DFT results

vdW-DF2 run on FeLaPdSb2 (P4/nmm) finished: density of states within about 0.2 eV of the Fermi level = 0.802 states/eV per atom
SevenNet-l3i5 (machine-learned potential) run on Cs3KO6Rb2 (Imm2) finished: formation energy = -1.02 eV/atom
DFT-r2SCAN run on ordered Sn0.5Si2.5N4 (Pm) finished: onset of strong absorption (10 per μm) = 4.861 eV, reflectance at 589 nm = 12.64 %, refractive index at 589 nm = 2.103, extinction coefficient at 589 nm = 0.000, refractive index at 193 nm = 2.517, extinction coefficient at 193 nm = 0.427
DFT-HSE06 run on BIn3N3P (Cm) finished: calculated band gap = 0.00 eV
GAM run on AuFe (R-3m) finished: calculated band gap = 0.00 eV
DFT-PBEsol run on TiZr3S6Se2 (R-3m) finished: bulk modulus = 43 GPa
DFT-PBEsol run on In2Pd5Sc (I4/mmm) finished: density of states within about 0.2 eV of the Fermi level = 0.310 states/eV per atom
DFT-r2SCAN run on CuNiPt2 (P-1) (remark: doubtful) finished: net magnetic moment = 0.34 μB/atom